First-principles data

compound, case, theory, remark, "log10 relative uptake rate (H-terminated Si vs. SiO2, 150 °C, lower limit)", "log10 relative uptake rate (H-terminated Si vs. SiO2, 250 °C, lower limit)", upper bound on log10 of the ratio of the uptake rate on H-terminated Si to that on SiO2 at 150 °C, upper bound on log10 of the ratio of the uptake rate on H-terminated Si to that on SiO2 at 250 °C
Si(100)-(2×1):H with one H per dimer atom versus amorphous SiO2 with 4.1 OH nm⁻², "initial uptake of HfCl4 after the inhibitor acetic acid (100 Pa; a full layer wherever it stays), precursor supplied at 10 Pa", transition-state theory on r2SCAN+rVV10 (no better than guessing on published processes), "this method missed its lab check on sticking probabilities; first steps on ideal surfaces, not a film's selectivity; one patch of a glass that a learned potential made; the limits are for a further step that takes 1 s or no time; the slab has a lower form; this approach missed its lab check on selectivity; uptake on SiO2 may be too low", -20.1, -14.1, -11.2, -9.0